Sn2TeS6 (space group C2/m), no spin / PBE / V/N: 28.2 Å^3/atom